rhombohedral LaYAlScO6 (R3, #146) / MACE-MPA-0 (machine-learned potential) / ΔH_f: -3.41 eV atom⁻¹
trigonal Ni3AgIn6 (P3m1, #156), -3.6% biaxial strain in the (11-20) plane / DFT-PBEsol / strain perpendicular to the (11-20) plane: 3.473 %
cubic TiTe (F-43m, #216) / DFT-PBE / magnetic moment per atom: 1.00 μ_B/atom
monoclinic Pd3In2Bi2 (C2/m, #12), on the lattice of Ni3In2Bi2 / DFT (LDA) / electronic density of states near the Fermi level (within about 0.2 eV): 0.388 states/eV per atom